Simulation summary

In3BiY2O9 in P63cm | DFT-r2SCAN | heat of formation: -2.41 eV atom⁻¹
NaW2O6 in P4/m | DFT-r2SCAN | heat of formation: -2.32 eV atom⁻¹
PdP4S5 in P21/m | r2SCAN+rVV10 | heat of formation: -0.20 eV atom⁻¹
Cs2NaTaO8 in I-42m | DFT-r2SCAN | heat of formation: -1.48 eV atom⁻¹
RhYSi2 in Cmcm | DFT-r2SCAN | heat of formation: -0.99 eV atom⁻¹
NbScB4 in Pmmm | DFT-r2SCAN | heat of formation: -0.94 eV atom⁻¹
CuSrSb in P63/mmc | DFT-r2SCAN | heat of formation: -0.83 eV atom⁻¹
InSr3N in Pm-3m | DFT (LDA) | heat of formation: -0.62 eV atom⁻¹